Computed values

[r²SCAN] α-quartz SiO2 (space group P3_221), Ga-K pair (Ga_Si–K_i), charge 0: partial charge q from Bader analysis of one O atom 3.1 Å away from the defect center, the lower in signed value of 2 types there = -1.63 e, Bader charge on a single O atom at 3.1 Å from the defect centre, the higher of 2 distinct values there = -1.48 e, QTAIM charge of a single O atom 3.4 Å away from the defect centre = -1.64 e, QTAIM charge of a single O atom 3.6 Å away from the defect centre = -1.64 e, QTAIM charge of a single O atom 3.7 Å away from the defect centre = -1.63 e, QTAIM charge of a single O atom 3.9 Å away from the defect centre = -1.64 e